Calculated properties

a-InGaZnO4, O atom (bonded to 1 In, 1 Ga and 1 Zn; 3.44 Å from the defect) at an O vacancy (charge 0; the missing O was bonded to 1 Ga and 2 Zn; nearest metals Zn at 1.8 Å, Zn at 2.4 Å, Ga at 3.5 Å, Zn at 3.6 Å and Zn at 3.6 Å) by LAK on r2SCAN geometries (remark: such values missed their lab check; a learned potential made the glass; it may ionize in a larger cell; includes a lasting rearrangement of the glass) => quadrupole coupling C_Q of ¹⁷O 4.85 MHz